{"compound": "O vacancy with added 2 H near the interface of amorphous Al2O3 on ZnO(11-20)", "system": "0.5 Å into the ZnO from interface 1", "method": "DFT (r2SCAN)", "remark": "one site in one model; the passivant doesn't stay bonded at the defect; a nearby site is lower; a lower state of another sort isn't counted; not checked against measurements", "binding energy (positive if bound) relative to 2 separate atoms of interstitial H 5.5 Å into the ZnO (Fermi level at the VBM of ZnO) [eV]": 1.33}